Calculated properties

## wolframite-type scandium tantalate, Ag_Sc, 1/4 substitution
optB86b-vdW results
remark: doubtful: it includes the strain energy of another functional's geometry
energy of substitution: 10.47 eV

## hexagonal Co₁₂Y₂P₇ (P-6, no. 174), Ta_Y (15-fold site), 1/4 substitution
r2SCAN+rVV10 results
remark: doubtful: it includes the strain energy of another functional's geometry
energy of substitution: 1.77 eV

## stannite copper cadmium tin sulfide (I-42m, no. 121), As_Sn, 1/4 substitution
r2SCAN meta-GGA results
energy of substitution: 1.73 eV

## Bi3Se3O (P63/m), H substituting for O, 1 in 4
r2SCAN meta-GGA results
energy of substitution: 3.55 eV